Calculated properties

Q: What does DFT (r2SCAN) give for Ta_W at the (112)[1-10] symmetric tilt grain boundary in C11b WSi2 (substituting on the most compressed W site, one solute atom per 0.82 nm²) (remark: not checked against measurements)?
A: The energy change on moving the solute from a substitutional site in bulk WSi2 to the segregation site is 0.03 eV.